First-principles data

| Crystal | Case | Theory | Remark | Result |
|---|---|---|---|---|
| elementary step W(CH<sub>3</sub>)<sub>3</sub>(CH)* + * → W(CH<sub>3</sub>)<sub>3</sub>* + CH* on W(110) | - | harmonic transition-state theory on rev-vdW-DF2 | this method missed its lab check on barriers | log10 of the forward rate constant in s⁻¹ (200 °C) 6.4; log10 of the forward rate constant in s⁻¹ (300 °C) 7.4; log10 of the forward rate constant in s⁻¹ (400 °C) 8.1; log10 of the backward rate constant in s⁻¹ (300 °C, per site at unit coverages) 5.0 |
| CHNH<sub>2</sub>* → NH<sub>2</sub>* + CH* on Al/Sc-terminated Al<sub>3</sub>Sc(111) | - | harmonic transition-state theory on optB88-vdW//rev-vdW-DF2 | the same calculation in rev-vdW-DF2 missed its lab check on barriers | log10 of the forward rate constant in s⁻¹ (200 °C) 4.0; log10 of the forward rate constant in s⁻¹ (300 °C) 5.7; log10 of the forward rate constant in s⁻¹ (400 °C) 7.0; log10 of the backward rate constant in s⁻¹ (300 °C, per site at unit coverages) 0.1 |
| the reaction CH3CHNCH3* → CH3CNCH3* + H* on Al/Rh-terminated RhAl(110) | - | harmonic transition-state theory on rev-vdW-DF2 | this method missed its lab check on barriers | log10 of the forward rate constant in s⁻¹ (200 °C) 12.4; log10 of the forward rate constant in s⁻¹ (300 °C) 12.6; log10 of the forward rate constant in s⁻¹ (400 °C) 12.7; log10 of the backward rate constant in s⁻¹ (300 °C, per site at unit coverages) 6.4; log10 of the reaction probability per collision from the gas (300 °C) 0.0 |
| the reaction N2H4* → NH2NH* + H* on Mo(110) precovered with 12.5 NH per nm² | 1.12 nm² cell | harmonic transition-state theory on optB88-vdW//rev-vdW-DF2 | the same calculation in rev-vdW-DF2 missed its lab check on clean surfaces' barriers; the barrier may be too high, as the path starts above the reactants' lowest state | log10 of the forward rate constant in s⁻¹ (200 °C) 2.3; log10 of the forward rate constant in s⁻¹ (300 °C) 4.0; log10 of the forward rate constant in s⁻¹ (400 °C) 5.2; log10 of the backward rate constant in s⁻¹ (300 °C, per site at unit coverages) -0.6 |